DFT results

According to r2SCAN, NiAs-type PdTe has a mean atoms-in-molecules (AIM) charge on Pd of -0.11 e and a mean atoms-in-molecules (AIM) charge on Te of 0.11 e. According to r2SCAN, Sc8CAs3Te4 (R-3m) has an ε1 at 633 nm of 7.8 and an ε2 at 633 nm of 9.2.